Computed values

Q: What does DFT (r2SCAN) give for Mg substituting for Sc at the Σ11 (113)[1-10] symmetric tilt grain boundary in L12 Al3Sc (most stable site, one solute atom per 1.11 nm²)?
A: The shortest Mg-Al distance from the solute is 2.82 Å, the shortest Mg-Sc distance from the solute is 2.88 Å, the Bader charge of the Mg solute is 1.50 e and the Voronoi volume of the Mg solute is 18.1 Å³.